First-principles data

the reaction Al(N(CH3)2)3* → Al(N(CH3)2)2* + N(CH3)2* on Al/Rh-terminated RhAl(110) precovered with 12.4 F per nm², 1.77 nm² cell
functional: harmonic transition-state theory on rev-vdW-DF2
remark: this method missed its lab check on clean surfaces' barriers; the surface itself rearranges; the layer rearranges into a higher form than its reference, and a lower one may exist; an adsorbed state may be short-lived; the layer has a lower arrangement that the search missed; the layer rearranges into a lower form than its reference; may include a further rebuilding of the surface; may be too fast, as any rise to the separated fragments isn't counted
log10 of the forward rate constant in s⁻¹ (200 °C): 10.2
log10 of the forward rate constant in s⁻¹ (300 °C): 10.6
log10 of the forward rate constant in s⁻¹ (400 °C): 10.9

reaction CH₃C(a) → CH₂C(a) + H(a) on IrSi(011), Si termination, b < a < c axis convention
functional: harmonic transition-state theory on RPBE//rev-vdW-DF2
log10 of the forward rate constant in s⁻¹ (200 °C): 2.6
log10 of the forward rate constant in s⁻¹ (300 °C): 4.2
log10 of the forward rate constant in s⁻¹ (400 °C): 5.4
log10 of the backward rate constant in s⁻¹ (300 °C, per site at unit coverages): 5.5

*MoH₂ → *MoH + *H on Mo₃Si(110) (Si-terminated)
functional: harmonic transition-state theory on RPBE//rev-vdW-DF2
log10 of the forward rate constant in s⁻¹ (200 °C): 10.1
log10 of the forward rate constant in s⁻¹ (300 °C): 10.6
log10 of the forward rate constant in s⁻¹ (400 °C): 11.0

reaction H2O* + O* → 2 OH* on Si-terminated hexagonal MoSi2(10-11)
functional: harmonic transition-state theory on rev-vdW-DF2
remark: this method missed its lab check on barriers
log10 of the forward rate constant in s⁻¹ (200 °C, per site at unit coverages): 12.2
log10 of the forward rate constant in s⁻¹ (300 °C, per site at unit coverages): 12.2
log10 of the forward rate constant in s⁻¹ (400 °C, per site at unit coverages): 12.2
log10 of the backward rate constant in s⁻¹ (300 °C, per site at unit coverages): 5.2